{"formula": "W2AlPt", "sg": "Pmmm", "xc": "RPA@r2SCAN", "E_f [eV per atom]": -0.14}
{"formula": "MgTaNi2", "sg": "No. 123", "xc": "HSE06 hybrid DFT", "V/N [A^3/atom]": 14.8}
{"formula": "Ta2Mo5", "sg": "No. 166", "case": "+2% biaxial strain in the (10-10) plane", "xc": "EAM (force field)", "V/N [A^3/atom]": 16.6}
{"formula": "FeNi5Pt", "sg": "No. 44", "xc": "GGA-PBEsol", "V/N [A^3/atom]": 11.3}